We ran r2SCAN with HSE06's shift on a-B0.59Al0.41O1.5 (remark: a learned potential made the glass) and found that its calculated Tauc gap is 6.88 eV and its refractive index at 633 nm is 1.553. We ran r2SCAN+rVV10 on a-Ti0.87Pb0.13O1.87 (remark: a learned potential made the glass) and found that its density is 4.687 g/cm³, its Young's modulus is 102 GPa, its mean coordination of the cations is 5.72, its mean bond length is 2.042 Å and its formation energy is -3.13 eV/atom. When a-Hf0.4Te0.6O2 is calculated with r²SCAN (remark: a learned potential made the glass), the static dielectric constant is 16.7. We ran r2SCAN+rVV10 on a-Ga0.53Zn0.47O1.265 (remark: a learned potential made the glass) and found that its density is 5.273 g/cm³, its Young's modulus is 99.1 GPa, its mean coordination of the cations is 4.34, its mean bond length is 1.933 Å and its formation energy is -1.81 eV/atom. We ran a learned potential on amorphous As19Te48.6Se32.4 and found that its density is 5.066 g/cm³, its number density is 29.96 atoms/nm³ and its mean coordination is 2.304. When a-Si–N (45 at.% Si and 55 at.% N, mass density 2.775 g cm⁻³) is calculated with r2SCAN+rVV10 (remark: a learned potential made the glass), the Young's modulus is 230 GPa, the mean bond length is 1.793 Å, the formation energy is -0.976 eV/atom and the pressure is -8.4 GPa. We ran r2SCAN+rVV10 on a-Al0.64Y0.36O1.5 (remark: a learned potential made the glass) and found that its density is 3.961 g/cm³, its Young's modulus is 122 GPa, its mean coordination of the cations is 5.13, its mean bond length is 2.026 Å and its formation energy is -3.46 eV/atom. We ran r2SCAN with HSE06's shift on a-As0.2Te0.42Se0.18S0.2 (remark: a learned potential made the glass) and found that its refractive index at 1550 nm is 3.548.